Within PBEsol on HSE06 geometries, Mg on Al's site in wurtzite AlN [P63mc] (charge 0, spin 1/2, about C3v symmetry, nucleus: Al with 4 N at 1.84 to 1.91 Å, 3.78 Å from the atom with the most spin, mean of 6 alike) (remark: the sign means little, as η is near 1) is found to have an aluminum-27 nuclear quadrupole coupling eQV_zz/h of -3.60 MHz.